HSE06 gives a substitutional Si impurity at the Zn site in zincite (OZn) (charge state +2) a d(Si–O) for the 4 closest O atoms of 1.67 angstrom and a radial force constant kr between Si and each of its 4 nearest O neighbours of 18.3 eV/Å².